Computed values

compound, symmetry, case, functional, result
WMo3, P2/m, +3% uniaxial strain along [100], DFT-PBEsol, longest center-to-vertex distance in the Mo coordination polyhedron 2.794 Å; average transverse strain -0.899 %
monoclinic HfW3Mo2N6, C2/m, ε_biax = -2.4% in the (001) plane, DFT-PBE, longest center-to-vertex distance in the Mo coordination polyhedron 2.253 Å; strain along the (001) plane normal 1.313 %